DFT results

Crystal & Space group & Case & Functional & Remark & log₁₀[D(100 °C)/(m² s⁻¹)] & log₁₀[D(400 °C)/(m² s⁻¹)] & log₁₀[D(800 °C)/(m² s⁻¹)] & Apparent activation energy of the diffusion coefficient at 400 °C [eV] & log10 D$_0$ (D$_0$ in m²/s, T = 400 °C) \\
\hline
zirconium carbide & Fm$\bar{3}$m & diffusion of interstitial oxygen, host C pushed off its site and replaced by O in the relaxed initial state & RPBE + harmonic transition-state theory on rescaled r²SCAN geometries and vibrations & not checked against measurements; most of the impurity would be trapped at vacancies, so a measured diffusivity would be lower; reaching this path from the most stable site may cost more & -37.5 & -24.2 & -18.0 & 2.21 & -7.7 \\
IrO2 & P42/mnm & Cl migration by the interstitial mechanism, at rest Cl takes a site of O and pushes that atom out, in the fastest direction, along [001] & PBEsol + harmonic transition-state theory on rescaled r²SCAN geometries and vibrations & not checked against measurements; one saddle of the network is mostly a move of host atoms, with an assumed prefactor; an unconverged hop may be higher; a lower path may have been missed; most of the impurity would be trapped at vacancies, so a measured diffusivity would be lower; reaching this path from the most stable site may cost more & -9.1 & -8.5 & -8.2 & 0.11 & -7.7 \\